{"compound": "Mn4Co2GeSi", "space_group": "P-4m2", "method": "r2SCAN", "elastic tensor component C11 [GPa]": 223, "elastic tensor component C12 [GPa]": 87.1, "elastic tensor component C13 [GPa]": 101, "elastic tensor component C33 [GPa]": 202, "elastic tensor component C44 [GPa]": 101, "elastic tensor component C66 [GPa]": 99.7}
{"compound": "Sr4Au3Sn", "space_group": "Pmm2", "method": "r2SCAN", "average atomic basin volume of strontium from Bader analysis [Å3]": 21.5, "average atomic basin volume of gold from Bader analysis [Å3]": 39.1, "average atomic basin volume of tin from Bader analysis [Å3]": 43.3}
{"compound": "AgIn3P2Te2", "space_group": "P-4m2", "method": "r²SCAN+rVV10 shifted to the HSE06 gap", "zero-frequency electronic refractive index": 3.08, "high-frequency dielectric constant ε_∞": 9.51, "real refractive index (589 nm)": 3.20, "long-wavelength refractive-index anisotropy": 0.047, "Δn(589 nm)": 0.459, "photon energy hν at the 1 per micron onset of direct absorption [eV]": 0.78}
{"compound": "NaGaP2Se6", "space_group": "P-31c", "method": "r²SCAN+rVV10", "E above hull [meV per atom]": 0.0, "atomization energy per atom [eV/atom]": 3.22, "volumetric mass density [g/cc]": 4.29}
{"compound": "Sr2DyMoO6", "space_group": "P2_1/c", "method": "r²SCAN+U", "remark": "4f moments left out", "d ln μ/d ln V of the magnetic moment μ": 0.66, "bulk modulus of elasticity [GPa]": 146}
{"compound": "VW4Mo2", "space_group": "P-1", "method": "r2SCAN", "EFG tensor eigenvalue V_zz for V [×10²¹ V/m²]": 0.95, "η of the EFG at V": 0.71, "modulus of the vanadium nuclear quadrupole coupling e²Qq/h [MHz]": 1.19, "highest-frequency V NQR line [MHz]": 0.242, "EFG tensor eigenvalue V_zz for Mo [×10²¹ V/m²]": -1.00, "η of the EFG at Mo": 0.41}
{"compound": "AgAu4Al", "space_group": "Cmmm", "method": "r2SCAN", "imaginary dielectric function ε_2 (interband only) at 0.5 eV": 101, "imaginary dielectric function ε_2 (interband only) at 0.75 eV": 50, "imaginary dielectric function ε_2 (interband only) at 1 eV": 28, "imaginary dielectric function ε_2 (interband only) at 1.25 eV": 18, "imaginary dielectric function ε_2 (interband only) at 1.5 eV": 14, "imaginary dielectric function ε_2 (interband only) at 2 eV": 8.2}
{"compound": "PdVS2", "space_group": "R-3m", "method": "r2SCAN", "4d-projected electron count per Pd site in the occupied bands": 9.2, "palladium 4d band centre (filled states only, Fermi level at zero) [eV]": -2.18, "3d-projected electron count per V site in the occupied bands": 3.9, "vanadium 3d band centre (filled states only, Fermi level at zero) [eV]": -2.67, "3p-projected electron count per S site in the occupied bands": 4.5, "sulfur 3p band centre (filled states only, Fermi level at zero) [eV]": -4.40}
{"compound": "Cu3Te2", "space_group": "P2_1/m", "method": "r2SCAN", "computed E_g^SOC [eV]": 0.00}
{"compound": "MgTi", "space_group": "P4/nmm", "method": "r2SCAN", "average atomic basin volume of magnesium from Bader analysis [Å3]": 13.2, "average atomic basin volume of titanium from Bader analysis [Å3]": 23.6}
{"compound": "Ag4Se", "space_group": "I4/m", "method": "r2SCAN", "electronic DOS at the Fermi energy [per eV per atom]": 0.13}
{"compound": "Pb2YSbO6", "space_group": "Fm-3m", "method": "r²SCAN shifted to the HSE06 gap", "photon energy hν at the 10 per micron onset of direct absorption [eV]": 4.48, "coefficient of direct absorption for 589 nm light [per μm]": 0.00, "η_max of an ideal 0.5 μm thick solar cell (direct transitions only) [%]": 0.7}
{"compound": "Pd3Au2B", "space_group": "Immm", "method": "r2SCAN", "G-modulus [GPa]": 29.0, "modulus of elasticity [GPa]": 82.1, "Poisson's ratio (μ)": 0.41, "volumetric mass density [g/cc]": 13.6, "bulk modulus of elasticity [GPa]": 157, "universal anisotropy factor A_U": 1.6}
{"compound": "Pd3AgGa2", "space_group": "P4/mmm", "method": "r2SCAN", "electronic DOS at the Fermi energy [per eV per atom]": 0.29}
{"compound": "BaSrMg2Sn2", "space_group": "P-3m1", "method": "r2SCAN", "average Bader charge of Ba [e]": 1.24, "average Bader charge of Sr [e]": 1.30, "average Bader charge of Mg [e]": 1.31, "average Bader charge of Sn [e]": -2.58}
{"compound": "Pd3CuGa", "space_group": "Cmcm", "method": "r2SCAN", "average Bader charge of Pd [e]": -0.31, "average Bader charge of Cu [e]": 0.24, "average Bader charge of Ga [e]": 0.68}
{"compound": "NiPt5Te12", "space_group": "C2/m", "method": "r²SCAN+rVV10", "formation energy from the elements [eV/atom]": -0.38}
{"compound": "KHf2(AsO4)3", "space_group": "R-3c", "method": "r2SCAN", "As–O nearest-neighbor distance [Å]": 1.67, "Hf–O nearest-neighbor distance [Å]": 2.05, "K–O nearest-neighbor distance [Å]": 2.81}
{"compound": "MgAu8Ga2", "space_group": "P-1", "method": "r2SCAN", "elastic tensor component C11 [GPa]": 167, "elastic tensor component C12 [GPa]": 115, "elastic tensor component C13 [GPa]": 102, "elastic tensor component C22 [GPa]": 128, "elastic tensor component C23 [GPa]": 110, "elastic tensor component C33 [GPa]": 162}
{"compound": "La3RhIn2Al3", "space_group": "P-62m", "method": "r2SCAN", "reflectivity for light of wavelength 450 nm [%]": 50, "reflectivity for light of wavelength 550 nm [%]": 52, "reflectivity for light of wavelength 633 nm [%]": 52, "reflectivity for light of wavelength 650 nm [%]": 51}
{"compound": "Ba2CoRuO6", "space_group": "Cm", "method": "r²SCAN+U", "effective valence band density of states (300 K) [cm⁻³]": 5.5e+20, "separation of the two highest valence bands in the VBM spin channel [eV]": 0.02, "energy distance to the opposite-spin VBM [eV]": 0.23}
{"compound": "Zr5Rh6Zn", "space_group": "Immm", "method": "r2SCAN", "Re(ε) at 633 nm": 1.6, "imaginary relative permittivity (2nk) at 633 nm": 12}
{"compound": "SrPd3Ga2", "space_group": "P6/mmm", "method": "r2SCAN", "L*": 84, "CIELAB a*": -3, "colour coordinate b*": 12, "chroma in the CIE L*a*b* colour space": 12}
{"compound": "CeAgF5", "space_group": "C2/c", "method": "r2SCAN", "V/N [Å³ per atom]": 19.0}